Calculated properties

formula  space group  theory  result  lab value
BaPt5  P6/mmm, no. 191  r2SCAN meta-GGA  ρ 15.91 g/cc; energy above the convex hull of competing phases -90 meV per atom; energy of cohesion 5.62 eV per atom; density of states at the Fermi energy 0.50 per eV per atom  density 16.21 g/cm³ (CaCu5 type, X-ray density, X-ray powder diffraction)
magnesium cobaltite  P2/m, no. 10  r2SCAN meta-GGA  net spin moment 0.00 μB per atom  -